First-principles data

* amorphous ZrO2 on amorphous SiO2, Si atom (bonded to 4 O at 1.57 to 1.73 Å; 2.2 Å from the defect's centre; 1.5 Å into the amorphous SiO2 from the interface) at an O vacancy (charge +2; 3.1 Å into the amorphous SiO2 from the interface) in a stack: r²SCAN ΔSCF on HSE06 geometries (remark: atoms' shifts narrowly missed their lab check; one small model of the interface; the frozen core made Si's shifts 12% too large in test molecules; not converged with the cell's size) Si 2p core-electron binding energy shift (ΔCEBE), zeroed at the interior average of the amorphous SiO₂ film without the defect 0.56 eV